Calculated properties

Q: What does DFT (r2SCAN) give for the (10-14) facet of zinc indium tin oxide (ZnIn2SnO6) (space group R3, rhombohedral)?
A: The surface energy per unit area is 1.3 J m-2.

Task: estimate the DFT (r2SCAN) result for the (213) facet of Zr-Ti-Pd compound ZrTiPd (space group Amm2, orthorhombic).
Answer: surface energy per unit area 1.8 J m-2